Ti₅Si₃ (pentatitanium trisilicide) (P6₃/mcm), vacancy-mediated migration of silver, on Ti's site, paired with a vacancy of Ti, rich limits set by the pure elements or spontaneous vacancies, ignoring other compounds | PBEsol on r2SCAN geometries (remark: the same calculation in r2SCAN missed its lab check; diffusion in real samples may be far faster) | activation energy of diffusion with equilibrium vacancies, Ti-rich: 5.53 eV | activation energy of diffusion with equilibrium vacancies, Si-rich: 4.19 eV
NiAl (Pm-3m), Ru migration by the vacancy mechanism, on Ni's site, paired with a vacancy of Ni, rich limits set by the pure elements or spontaneous vacancies, ignoring other compounds | RPBE on r2SCAN geometries (remark: the same calculation in r2SCAN missed its lab check; diffusion in real samples may be far faster) | activation energy of diffusion with equilibrium vacancies, Ni-rich: 4.19 eV | activation energy of diffusion with equilibrium vacancies, Al-rich: 3.15 eV